{"compound": "Zr8N2O", "space_group": "C2/m", "system": "(010) face, 7.6 Å film", "method": "LDA", "computed band gap [eV]": 0.00}
{"compound": "NbCr2Se6", "space_group": "C2/m", "system": "ultrathin sheet, 1 layer", "method": "HISS", "largest spin moment on one atom [μB]": 3.096}
{"compound": "CuGaTe2 (copper gallium telluride)", "space_group": "P3m1", "system": "(11-20) face, 4.2 Å film", "method": "PBEsol", "computed smallest direct gap [eV]": 1.657, "observed": "bulk CuGaTe2 (chalcopyrite, I-42d): band gap = 1.18 eV"}
{"compound": "Na4Zn2TiSnS2Se6", "space_group": "Cm", "method": "r2SCAN0", "remark": "doubtful: it includes the strain energy of another functional's geometry", "energy of mixing from Na2ZnSnSSe3 and Na2ZnTiSSe3 in the Cm structure [meV/atom]": 0.842}
{"compound": "InGa4Al2As7", "space_group": "R3m", "system": "neutral As vacancy (site 2 of 7), 42-atom cell", "method": "HSE06", "computed gap between filled and empty levels [eV]": 0.000, "net spin moment of the cell [μB]": 1, "largest spin moment on one atom [μB]": 0.072}
{"compound": "ordered Cd0.5Hg0.5Te", "space_group": "P2_1/c", "system": "ultrathin sheet, 1 layer", "method": "HSE06+BSE", "binding energy of the lowest direct exciton [eV]": 0.504, "energy of the lowest bright exciton [eV]": 1.684}
{"compound": "TiTaNb2C3", "space_group": "R3m", "system": "point defect Ta(Ti)⁰, 28-atom cell", "method": "r2SCAN", "density of states within about 0.4 eV of the Fermi level [states/eV per atom]": 0.424}
{"compound": "ScCuSe2", "space_group": "C2/m", "method": "HSE06", "computed band gap [eV]": 1.63}
{"compound": "BaMg2Au3", "space_group": "P4/mmm", "method": "r2SCAN", "lattice constant a [Å]": 3.455, "lattice constant c [Å]": 10.83, "density [g/cm³]": 9.980, "mean distance to the nearest neighbour [Å]": 2.940, "mean distance from Ba to its 14 nearest neighbours [Å]": 3.502}
{"compound": "IrPt2", "space_group": "P-3m1", "system": "(10-10) face, 12.0 Å film", "method": "MS0", "remark": "doubtful: it includes the strain energy of another functional's geometry", "surface energy [J/m2]": 2.31}
{"compound": "UReB3", "space_group": "P6_3/mmc", "system": "point defect Y(U), 1 in 6", "method": "HSE06", "remark": "doubtful: it includes the strain energy of another functional's geometry", "substitution energy [eV]": 0.33}
{"compound": "SrNi2Ge", "space_group": "P6_3/mmc", "system": "point defect V(Ni)⁰, 32-atom cell, from the pure elements", "method": "HSE06", "remark": "doubtful: it includes the strain energy of another functional's geometry", "defect formation energy [eV]": 0.68}
{"compound": "Lu2ZrO5", "space_group": "Cmcm", "system": "(001) face, 10.7 Å film", "method": "r2SCAN+D3(BJ)-ATM", "electron affinity [eV]": 1.11}
{"compound": "Mn7Fe9", "space_group": "Pm-3m", "system": "point defect Zn(Mn) (site 3 of 3), 1 in 14", "method": "r2SCAN", "remark": "doubtful", "net spin moment of the cell [μB]": 62.86}
{"compound": "SrScCuTe3", "space_group": "Cmcm", "system": "neutral Cu vacancy, 36-atom cell", "method": "HSE06", "computed widest gap near the Fermi level [eV]": 0.979, "computed gap between filled and empty levels [eV]": 0.000}
{"compound": "Ag2GeTe3", "space_group": "Imm2", "system": "(100) face, 8.9 Å film", "method": "PBEsol", "surface energy [J/m2]": 0.27}
{"compound": "Y2Pt2In3", "space_group": "C2/m", "system": "point defect V(Y)⁰, 28-atom cell, from the pure elements", "method": "HSE06", "remark": "doubtful: it includes the strain energy of another functional's geometry", "defect formation energy [eV]": 3.15}
{"compound": "Nb3W2Mo4", "space_group": "P-3m1", "system": "(10-10) surface, 3.9 Å film", "method": "HSE06", "work function [eV]": 4.09}
{"compound": "SrNiRuGe2", "space_group": "F222", "method": "HSE06", "remark": "doubtful: the cell and its end members may not have kept one structure", "energy of mixing from SrRu2Ge2 and SrNi2Ge2 in the I4/mmm structure [meV/atom]": -12.08}
{"compound": "SrLa5In6", "space_group": "Immm", "system": "neutral In interstitial, 24-atom cell, from the pure elements", "method": "r2SCAN", "defect formation energy [eV]": 1.26}
{"compound": "AgSbH6", "space_group": "Fm-3m", "method": "r2SCAN", "density [g/cm³]": 3.812, "mean distance to the nearest neighbour [Å]": 1.845, "lattice constant a [Å]": 7.433, "mean distance from H to its nearest neighbour [Å]": 1.840}
{"compound": "Ta4W4Mo3", "space_group": "C2/m", "method": "MACE-MPA-0 (machine-learned potential)", "lowest optical phonon at the zone centre (negative if imaginary) [cm⁻¹]": 59.06}
{"compound": "SrGa2S4 (strontium thiogallate)", "space_group": "I422", "method": "PBEsol", "elastic constant C33 [GPa]": 117.1, "elastic constant C44 [GPa]": 23.33, "highest zone-centre vibration of the computed cell [cm⁻¹]": 391.9, "Poisson's ratio (Hill average)": 0.244, "longitudinal speed of sound in a polycrystal [km/s]": 4.401, "transverse speed of sound in a polycrystal [km/s]": 2.561}
{"compound": "ordered Cs0.5Rb0.5KPtTe2", "space_group": "C2", "method": "PET-OMat-S (machine-learned potential)", "bulk modulus [GPa]": 21}